First-principles data

Q: What does PBEsol give for an isolated sheet of GeSe (-1.5% in-plane biaxial strain)?
A: The IP is 4.14 eV.

Q: What does rev-vdW-DF2 give for KNaAl2Te4 (space group #97) (+3% uniaxial strain parallel to [001])?
A: The E(ε) − E(0) is 5.376 meV per atom and the uniaxial stress (tension positive) is 1.920 GPa.

Q: What does r2SCAN give for Ag3CuAu8 (space group #21) (remark: doubtful)?
A: The density of states N(E) averaged over approximately E_F ± 0.4 eV is 0.258 states/eV per atom.

Task: estimate the WC result for Li2TaNbO6 (space group R-3).
Answer: mean atomic volume 10.7 Å^3/atom

Task: estimate the PBE result for K5Mn2Tl11 (space group #38).
Answer: largest local spin magnetic moment μ_spin 3.890 μ_B

Q: What does PBEsol give for ScInAlN3 (space group #44)?
A: The ΔH_f is -0.95 eV per atom.

Q: What does PW91 give for HfW2TiSi4 (space group #25) (10 GPa)?
A: The density of states N(E) averaged over approximately E_F ± 0.2 eV is 0.391 states/eV per atom.

Task: estimate the PBE result for Sc3Ga2AlN6 (space group #156) ((0001)-plane biaxial strain: +3%).
Answer: lattice parameter a 3.459 Å, unit-cell edge length c 15.40 Å, volumetric mass density 4.009 g/cm³, average nearest-neighbor distance 2.010 Å, minimum distance from N to its nearest neighbors 1.913 Å and maximum distance from N to its first-shell neighbors 2.159 Å

Q: What does PBEsol give for MgCd2CuO4 (space group #160)?
A: The density of states N(E) averaged over approximately E_F ± 0.2 eV is 0.439 states/eV per atom, the near-E_F spin polarization is -45.84 % and the largest local spin magnetic moment μ_spin is 0.302 μ_B.

Task: estimate the MACE-MPA-0+D3(BJ) (machine-learned potential) result for NaY2CuS4 (space group #63).
Answer: mean atomic volume 20.9 Å^3/atom

Q: What does PBEsol give for HfTiNb2N4 (space group #25) ((001)-plane biaxial strain: +1.5%)?
A: The maximum distance from Nb to its first-shell neighbors is 2.255 Å and the lattice strain perpendicular to the (001) planes is -1.099 %.

Task: estimate the PBEsol result for MoRh (space group #166).
Answer: lowest ω_opt(Γ) (< 0 if imaginary) 117.2 cm-1